Simulation summary

Calculations on SnSi<sub>2</sub>O<sub>6</sub> (space group C2, #5) with GGA-PBEsol yield an a-axis lattice constant of 9.200 angstrom, a unit cell dimension b of 4.869 angstrom and a c lattice constant of 5.686 angstrom.

Calculations on an antimony substitutional on niobium (SbNb) in Cu<sub>3</sub>NbSe<sub>4</sub> (space group P-42m, #111) ((001) biaxial strain ε<sub>∥</sub> = -3% (ordered-cell indexing), 1 of 4 sublattice sites) with GGA-PBEsol yield an a-axis lattice constant of 5.426 angstrom, a c lattice constant of 5.672 angstrom, a ⟨d⟩ from the doped site to its 10 NNs of 2.684 angstrom and a change in cell volume per atom of -0.023 %.

Calculations on In<sub>4</sub>PSb<sub>3</sub> (space group P-4m2, #115) with GGA-PBEsol yield an a-axis lattice constant of 4.503 angstrom and a c lattice constant of 12.70 angstrom.

Calculations on a bismuth substitutional on silicon (BiSi) in willemite-II Si<sub>3</sub>N<sub>4</sub> (substituted fraction x = 1/12) with GGA-PBEsol yield an a-axis lattice constant of 6.588 angstrom, a ⟨d⟩ from the doped site to its 4 NNs of 2.166 angstrom and a change in cell volume per atom of 6.199 %.

Calculations on TiMoS2Te2 (space group P3m1) with PBE+D3(BJ) yield an a-axis lattice constant of 3.394 angstrom and a c lattice constant of 12.76 angstrom.

Calculations on a copper substitutional on zinc (CuZn) (site 1 of 2) in Mg<sub>2</sub>Zn<sub>3</sub>O<sub>5</sub> (space group R-3m, #166) (11.1% Cu doping) with GGA-PBE yield an a-axis lattice constant of 3.060 angstrom, a c lattice constant of 37.18 angstrom, a ⟨d⟩ from the doped site to its 6 NNs of 2.178 angstrom and a change in cell volume per atom of 0.095 %.

Calculations on a nickel substitutional on silver (NiAg) (site 2 of 3) in Ag<sub>3</sub>Cu<sub>3</sub>Sn<sub>2</sub> (space group Pm, #6) (16.7% Ni doping) with GGA-PBEsol yield an a-axis lattice constant of 4.839 angstrom, a unit cell dimension b of 4.442 angstrom, a c lattice constant of 5.796 angstrom, a ⟨d⟩ from the doped site to its 12 NNs of 2.802 angstrom and a change in cell volume per atom of -3.353 %.

With r²SCAN, we obtain for Al<sub>3</sub>PAsSb (space group P3m1, #156) an a-axis lattice constant of 4.081 angstrom and a c lattice constant of 10.03 angstrom.

With GGA-PBEsol, we obtain for a copper substitutional on cobalt (CuCo) (site 1 of 2) in IrCo<sub>2</sub>NiAl<sub>4</sub> (space group Pmmm, #47) (12.5% Cu doping) an a-axis lattice constant of 2.900 angstrom, a unit cell dimension b of 5.757 angstrom, a c lattice constant of 5.787 angstrom, a ⟨d⟩ from the doped site to its 8 NNs of 2.475 angstrom and a change in cell volume per atom of 0.785 %.

Calculations on 3C-GaP with GGA-PBE yield an a-axis lattice constant of 5.503 angstrom, a ρ of 4.013 g cm⁻³, an average distance from each atom to its closest neighbor of 2.383 angstrom and an average distance from Ga to its 4 nearest neighbors of 2.383 angstrom. Measurements on GaP (F-43m) find a = 5.45 Å (zincblende, table headed low temperature) and a density of 4.13 g/cm³ (zincblende, 300 K).

Calculations on HfSeTe (space group P3m1, #156) with PBE+D3(BJ) yield an a-axis lattice constant of 3.792 angstrom, a c lattice constant of 6.374 angstrom, a ρ of 8.054 g cm⁻³, an average distance from each atom to its closest neighbor of 2.733 angstrom and a mean spacing of neighbouring layers of 6.374 angstrom.

With GGA-PBE, we obtain for PbCdTe<sub>2</sub> (space group R-3m, #166) an a-axis lattice constant of 4.490 angstrom and a c lattice constant of 21.94 angstrom.

Calculations on a gallium substitutional on tin (GaSn) in SnSi<sub>5</sub>Ge<sub>6</sub> (space group C2, #5) (substituted fraction x = 1/4) with r²SCAN yield an a-axis lattice constant of 12.56 angstrom, a unit cell dimension b of 5.626 angstrom, a c lattice constant of 7.925 angstrom, a ⟨d⟩ from the doped site to its 4 NNs of 2.439 angstrom and a change in cell volume per atom of -0.953 %.

With GGA-PBEsol, we obtain for InAlSb2 (space group R3m) an a-axis lattice constant of 4.478 angstrom and a c lattice constant of 21.93 angstrom.

With r²SCAN, we obtain for MAX-phase Zr<sub>2</sub>InN an a-axis lattice constant of 3.291 angstrom and a c lattice constant of 14.92 angstrom. In experiments on Zr2InN (P63/mmc), a = 3.27, c = 14.83 Å (MAX phase).

Calculations on a sodium substitutional on barium (NaBa) (site 1 of 3) in Ba<sub>5</sub>SrO<sub>6</sub> (space group C2/m, #12) (substituted fraction x = 1/10) with GGA-PBEsol yield an a-axis lattice constant of 19.97 angstrom, a unit cell dimension b of 3.831 angstrom, a c lattice constant of 6.660 angstrom, a ⟨d⟩ from the doped site to its 6 NNs of 2.785 angstrom and a change in cell volume per atom of -2.329 %.